First-principles data

GeY2O4 (space group I4/mmm, tetragonal) / DFT (LDA) / density of states within about 0.2 eV of the Fermi energy: 0.271 states/eV per atom
TiSnS4 (space group P3m1), +2% biaxial strain in the (0001) plane / SCAN / calculated direct band gap: 0.655 eV